Simulation summary

## ZrO2 (Pca21)
GGA-PBE results
remark: without LO-TO splitting
highest zone-center phonon: 698 cm⁻¹
experiment: ZrO2 (monoclinic, P21/c): highest zone-centre phonon = 757 cm⁻¹ (highest Raman-active mode, Raman spectroscopy)

## SnVS₄ (P3m1), ε_biax = -0.75% in the (0001) plane
PBE+D3(BJ) results
strain normal to the (0001) plane: 0.471 %

## Sn₂Nb₃Ta₃ (R32)
MACE-MPA-0 (machine-learned potential) results
formation energy: -0.1 eV per atom

## SnSi₂Ge₃ (I-4m2), +3% biaxial strain in (001), no Poisson relaxation
PET-OMat-S (machine-learned potential) results
energy relative to the unstrained cell: 17.54 meV/atom
mean in-plane stress, positive in tension: 3.579 GPa